Relaxed structures from a DFT study of the reaction SiH2I2* → SiHI2* + H* on Si-terminated NbSi2(10-12) precovered with 3.9 N(CH3)2 per nm²

They can include metastable forms and reference structures, such as a clean host or a free molecule. Learned potentials proposed many of the starting structures, and made any amorphous part.

A slab (C12H36N6Nb27Si60), relaxed in rev-vdW-DF2 with the first 45 atoms held:
141
Lattice="14.3393 0 0 -4.658 10.7008 0 0 0 27.5" pbc="T T F"
Si 10.837 1.617 6
Si 6.56 2.243 6.037
Si -0.275 5.184 6
Si 9.787 5.81 6.037
Si 2.952 8.751 6
Si -1.325 9.377 6.037
Si 13.782 0.504 6.487
Si 2.67 4.071 6.487
Si 5.897 7.638 6.487
Nb 8.364 0.541 6.881
Si 4.105 1.081 6.863
Nb 11.592 4.108 6.881
Si 7.332 4.648 6.863
Nb 0.479 7.674 6.881
Si 10.559 8.215 6.863
Nb 0.284 2.986 7.313
Nb 3.511 6.553 7.313
Nb 6.738 10.12 7.313
Nb 1.702 0.082 7.744
Nb 4.929 3.648 7.744
Nb 8.156 7.215 7.744
Si 9.119 3.031 7.763
Si -1.993 6.598 7.763
Si 1.234 10.165 7.763
Si 12.238 1.901 8.138
Si 1.126 5.468 8.138
Si 4.353 9.035 8.138
Si 6.803 2.023 8.588
Si 2.526 2.649 8.626
Si 10.03 5.59 8.588
Si 5.753 6.216 8.626
Si -1.082 9.157 8.588
Si 8.981 9.783 8.626
Si 9.748 0.911 9.076
Si -1.364 4.478 9.076
Si 1.863 8.045 9.076
Nb 4.331 0.947 9.47
Si 0.071 1.487 9.451
Nb 7.558 4.514 9.47
Si 3.298 5.054 9.451
Nb 10.785 8.081 9.47
Si 6.525 8.621 9.451
Nb 10.589 3.393 9.901
Nb -0.523 6.96 9.901
Nb 2.704 10.526 9.901
Nb 12.006 0.509 10.298
Si 5.079 3.427 10.31
Si 8.31 6.987 10.3
Nb 4.117 7.617 10.318
Si -2.795 10.552 10.329
Nb 0.889 4.086 10.364
Si 8.209 2.293 10.712
Si 11.38 5.862 10.708
Si 0.341 9.41 10.733
Si 1.737 6.697 11.149
Si 4.952 10.162 11.111
Si 2.714 2.431 11.194
Si 12.866 3.088 11.25
Si 5.986 5.994 11.176
Si 9.186 9.564 11.187
Si 8.928 4.907 11.741
Si 5.681 1.321 11.764
Si -2.152 8.457 11.752
Nb 0.28 1.323 12.018
Nb 3.599 4.997 11.985
Nb 6.77 8.505 12.032
Si -0.872 5.465 12.079
Si 2.538 9.042 12.145
Si 10.402 1.889 12.184
Nb 6.549 3.787 12.406
Nb 9.783 7.353 12.387
Nb 3.307 0.21 12.451
Si 12.242 0.254 12.869
Nb 7.951 0.835 12.876
Nb 11.166 4.367 12.907
Si 4.46 7.483 12.894
Nb 0.153 7.907 12.932
Si 1.282 5.226 13.022
Si 4.132 2.756 13.153
Si 7.297 6.22 13.196
Si -3.809 9.731 13.19
H 1.368 2.694 13.343
Si 5.228 10.009 13.505
Si 8.786 3.238 13.554
Si -2.314 6.741 13.606
Si 0.968 10.309 13.598
Si 12.66 2.404 13.846
Si 2.51 6.93 14.142
N 3.026 1.709 14.266
C 1.651 2.216 14.316
H 0.967 1.399 14.591
N 6.753 0.4 14.871
N 9.798 3.919 14.916
N -1.177 7.463 14.868
H 1.529 3.034 15.049
H 9.133 5.94 15.012
H -2.05 9.384 15.031
H 5.906 2.349 15.107
H -0.333 5.566 15.241
H 2.945 9.191 15.236
H 8.521 10.589 15.271
H 10.351 1.913 15.394
N 13.135 1.992 15.507
C 3.356 1.298 15.641
H 4.24 0.658 15.653
C 6.465 1.599 15.682
C 9.397 5.112 15.68
C -1.633 8.603 15.678
C -0.635 6.462 15.798
N 3.023 6.529 15.784
H 4.7 7.83 15.769
C 2.672 10.096 15.788
C 10.117 2.862 15.896
C 13.295 0.658 16.049
H 7.418 2.058 15.986
H 5.104 6.109 16.007
H 2.514 0.715 16.05
H -1.218 3.991 16.126
H 1.584 5.016 16.093
C 4.358 6.898 16.241
H -0.774 9.02 16.232
H 3.516 2.175 16.297
H 3.274 4.491 16.31
H 8.532 4.893 16.336
H 10.245 5.439 16.309
H 0.244 6.881 16.314
H 3.582 10.506 16.259
H -2.409 8.286 16.402
H -0.042 0.527 16.509
C -0.946 3.002 16.511
H 10.971 3.17 16.512
C 2.564 5.333 16.467
H 5.907 1.336 16.6
H 9.256 2.7 16.573
H -1.394 6.179 16.555
H 1.946 9.822 16.578
H 12.545 0.462 16.842
H 0.123 3.018 16.813
H 4.352 7.053 17.336
H 12.809 2.814 17.434
H 2.482 5.505 17.557
